DFT results

Compound & System & Method & Remark & Gibbs energy of the reactant complex relative to the separated reactants (25 °C) [kJ/mol] & Gibbs energy of the intermediate relative to the separated reactants (adduct, 25 °C) [kJ/mol] & Gibbs energy of the second transition state relative to the separated reactants (Sn-O forms, Si-Sn breaks, O-O breaks and H transfer, 25 °C) [kJ/mol] & Gibbs energy of the product complex relative to the separated reactants (25 °C) [kJ/mol] \\
\hline
wet-chemical oxidation of the silicon–tin bond in SiH₃–SnH₃ (SiGeSn cluster model) by aqueous peracetic acid & stepwise oxidative pathway, 1 M etchant, 3 added explicit waters & r²SCAN-D4/SMD//B3LYP-D4 & this method missed its lab check & 25.4 & 73.5 & 77.4 & -393.2 \\